Hf3ZrSe8 in P2/m by PET-OMat-S (machine-learned potential) -> Tr(κL)/3 at 300 K 1.883 W m-1 K-1, mean κ_lat of the monoisotopic crystal at T = 300 K 1.898 W m-1 K-1
Cr2MoRh6Pt3 in C2/m by DFT (r2SCAN) -> ρ 13.74 g/cm3, average nearest-neighbour interatomic distance 2.691 Å, lattice constant a 9.366 Å, lattice constant b 5.442 Å, cell parameter along the c axis 6.650 Å, lattice parameter β (conventional cell) 90.49 deg